Within PET-MAD-S 1.6 (machine-learned potential), LiVOsSn (F-43m, No. 216) is found to have an average volume per atom of 14.9 Å³ per atom.